DFT results

* organosilica glass (SiCOH) with Si:CH3 = 3:1 (model composition Si30C10O55H30), one HCl molecule, lowest-energy site in one cell, centered 2.58 Å from the nearest atom of the pristine glass, shortest contact H–O 1.78 Å: PBE0-D3(BJ) on r²SCAN+rVV10 geometries (remark: not checked against measurements; the glass is a bond-switching model) incorporation energy E_inc (free-gas reference, negative means bound) -0.43 eV
* amorphous phase of In-Ga-Zn-O with 10:1:1 cation stoichiometry, In atom (neighbours O at 2.08, 2.11, 2.21, 2.23 and 2.43 Å; H at 1.87 Å; nearest metal In at 3.11 Å; 1.87 Å from the defect) at interstitial H (charge -1; as H on metal; nearest metals In at 1.9 Å, In at 2.2 Å, In at 2.6 Å, In at 3.2 Å and In at 3.3 Å): HSE06 ΔSCF on r²SCAN geometries (remark: not checked against measurements; a learned potential made the glass; usually not the lowest form at this charge; without the cell's charged background, about 0.2 eV higher per unit of positive charge) In 3d XPS binding energy shift vs. the mean over In atoms in the defect-free film -0.19 eV
* the reaction Rh(cyclo[CH2CHCHCHCHCH])* → Rh* + cyclo[CH2CHCHCHCHCH]* on Rh(211): optB88-vdW//rev-vdW-DF2 (remark: this method puts whole depositions too far uphill) energy change of the surface reaction, each species adsorbed on its own 0.05 eV
* Al(CH3)2F surface species on an Al3Ta(110) slab with aluminum termination: detailed balance with unit sticking on RPBE//rev-vdW-DF2 (remark: the same calculation in rev-vdW-DF2 missed its lab check on binding energies) log10 k_des (s⁻¹) at 200 °C 10.9, log10 k_des (s⁻¹) at 300 °C 12.2, log10 k_des (s⁻¹) at 400 °C 13.0
* NaCl-type SnAs, monocrystalline, zero surface specularity, mean over crystallographic orientations: RPBE + a Boltzmann size-effect model (remark: not checked against measurements; its bulk resistivity comes from a calculation that missed its lab check; the phonons aren't converged) resistivity of a 5 nm wide square wire at 295 K 32.3 μΩ cm, resistivity of a 10 nm wide square wire at 295 K 21.4 μΩ cm, resistivity of a 20 nm wide square wire at 295 K 16.1 μΩ cm, resistivity of a 50 nm wide square wire at 295 K 13.2 μΩ cm
* α-quartz SiO2 in P3221, B_Si–Cu_i, charge +1, spin 1/2, about C1 symmetry, nucleus: Cu with 3 O at 1.84 to 2.00 Å and 1 B at 2.53 Å, part of the defect and with the most spin: PBEsol on HSE06 geometries (remark: not checked against measurements) e²Qq/h for ⁶³Cu 59.1 MHz
* isolated neutral Ga–As atom pair, lowest-energy electronic solution found, vs. two non-interacting atoms: scalar-relativistic Hartree-Fock (remark: not checked against measurements) interaction energy ΔE_int at 2 Å 0.670 eV, interaction energy ΔE_int at 2.2 Å -0.169 eV
* MgCp2 adsorbed on bare MgO(100), adsorbed without dissociation, 0.71/nm²: ωB97M-V//r²SCAN+rVV10 (remark: not checked against measurements) E_ads (negative for stable adsorption) -0.63 eV
* Mo(110), with half a layer of O in threefold hollows (2×1), Cl atom (in Cl3Ti; bonded to Ti, and to Mo of the surface) of the adsorbed product of the step TiCl4 → TiCl3* + Cl*, coverage 0.89 per nm²: PBEsol ΔSCF on r²SCAN+rVV10 geometries (remark: not checked against measurements; the product may have lower forms) ΔBE(Cl 2p3/2) vs. Cl bonded to Ti in TiCl4(g) (adsorbate-free surface work function Φ added) -2.05 eV
* HfO2:Ce (6.25 cat%) in the monoclinic P21/c phase, εxx = εyy = -1% referred to the polar phase's (001) plane, this phase's own lowest-energy orientation, one SQS realization, Hf30Ce2O64: HSE06 on r²SCAN+rVV10 geometries (remark: not checked against measurements) calculated Eg (counting any defect levels) 4.25 eV
* Si(100)-(2×1), with one F on each dimer atom, etch step (*Si)2GeF2 → the surface without it + GeF2(g) (GeF2 leaving; once the site has reacted with 1 F2; Ge in place of the reacting Si atom), 1.18 nm² cell: r²SCAN+rVV10 (remark: this method missed its lab check on desorption) reaction energy including product desorption 2.43 eV, E_des of the gaseous product 0.58 eV
* NH(ads) on tetragonal MoSi2(112), Si termination, surface cell area 1.24 nm²: RPBE//rev-vdW-DF2 (remark: not checked against measurements) adlayer formation energy per adsorbate at 0.8/nm², with gaseous NH3 and H2 as reference states -0.12 eV, adlayer formation energy per adsorbate at 2.4/nm², with gaseous NH3 and H2 as reference states -0.11 eV, adlayer formation energy per adsorbate at 4.8/nm², with gaseous NH3 and H2 as reference states -0.05 eV
* HCN adsorbed on Ru(0001) precovered with 7.9 F per nm², 1.02 nm² cell: rev-vdW-DF2 (remark: this method missed its lab check on clean surfaces) adsorption energy (negative values indicate binding) -1.25 eV, coverage-induced change in adsorption energy from the clean surface (positive if weaker) 0.80 eV
* gas-phase reaction BCl2(NEt2) → BCl2 + NEt2: ωB97M-V//PBE0-D3(BJ) (remark: not checked against measurements) reaction enthalpy for bond cleavage at 298 K 527.6 kJ/mol, ΔG (298 K, 1 bar) 468 kJ/mol, ΔG (500 K, 1 bar) 427 kJ/mol, ΔG (700 K, 1 bar) 387 kJ/mol
* α-Al2O3 in R-3c, interstitial Na, charge +1, no free-carrier scattering, 1e20 defects/cm³: r²SCAN + T-matrix and Boltzmann transport (remark: this method missed its lab check on dopants that give free carriers; the defect's scattering is probably a little low) mean phonon scattering rate at 2 THz due solely to defect-induced IFC changes 0.23 ns⁻¹, mean phonon scattering rate at 3 THz due solely to defect-induced IFC changes 1.2 ns⁻¹, mean phonon scattering rate at 4 THz due solely to defect-induced IFC changes 4.3 ns⁻¹, mean phonon scattering rate at 6 THz due solely to defect-induced IFC changes 36 ns⁻¹, mean phonon scattering rate at 8 THz due solely to defect-induced IFC changes 120 ns⁻¹, mean phonon scattering rate at 12 THz due solely to defect-induced IFC changes 160 ns⁻¹
* atomic H adsorbed on hydroxylated monoclinic ZrO2(001), with 7.5 bridging OH per nm², coverage 0.93 per nm²: ωB97M-V//r²SCAN+rVV10 (remark: not checked against measurements) E_ads (negative for stable adsorption) -0.58 eV, E_ads (vs. ½ H2) 1.78 eV